Calculated properties

DD-PBE0 on HSE06 geometries predicts that the H(i)-La(Hf) associate in ferroelectric orthorhombic hafnia (charge -1, spin 1/2, about C1 symmetry, nucleus: O with 2 Hf at 2.00 to 2.03 Å and 1 La at 2.40 Å, 2.47 Å from the atom with the most spin) (remark: this charge is never the stable one; the electron may be partly the host's own) has an isotropic ¹⁷O hyperfine coupling a of -8.55 MHz, an axial ¹⁷O hyperfine coupling b (A∥ = a + 2b) of -5.98 MHz, a quadrupole coupling eQVzz/h of ¹⁷O of 0.97 MHz and a net spin on the atom (in its Voronoi cell) of 0.036 electrons.

hybrid DFT (HSE06) predicts that Rh on Zn's site in wurtzite ZnO (P63mc) (charge 0, spin 3/2, about C3v symmetry, nucleus: O with 4 Zn at 1.97 to 1.99 Å, 3.21 Å from the atom with the most spin) has an isotropic ¹⁷O hyperfine coupling a of -1.78 MHz, an axial ¹⁷O hyperfine coupling b (A∥ = a + 2b) of -0.57 MHz, a quadrupole coupling eQVzz/h of ¹⁷O of 0.12 MHz, a net spin on the atom (in its Voronoi cell) of 0.009 electrons, a net s spin on the atom (in its PAW sphere) of 0.001 electrons and a net p spin on the atom (in its PAW sphere) of 0.004 electrons.

DD-PBE0 on HSE06 geometries gives the H(i)-Si(Al) associate in θ-aluminum oxide (C2/m, no. 12) (charge +1, spin 1/2, on the Al site with 4 O at a mean 1.77 Å, about C1 symmetry, nucleus: O with 1 H at 1.41 Å and 3 Al at 1.80 to 1.94 Å, 1.41 Å from the atom with the most spin) (remark: this charge is never the stable one) an isotropic ¹⁷O hyperfine coupling a of -155 MHz, an axial ¹⁷O hyperfine coupling b (A∥ = a + 2b) of -33.0 MHz and a net spin on the atom (in its Voronoi cell) of 0.201 electrons.

DD-PBE0 on HSE06 geometries predicts that a Mn(Zr) center in monoclinic zirconium dioxide (P21/c, no. 14) (charge +1, spin 2, about C1 symmetry, nucleus: O with 1 Mn at 2.05 Å and 3 Zr at 2.16 to 2.48 Å, 2.05 Å from the atom with the most spin) has an isotropic ¹⁷O hyperfine coupling a of 0.16 MHz, an axial ¹⁷O hyperfine coupling b (A∥ = a + 2b) of 1.82 MHz, a quadrupole coupling eQVzz/h of ¹⁷O of -3.43 MHz and a net spin on the atom (in its Voronoi cell) of -0.003 electrons.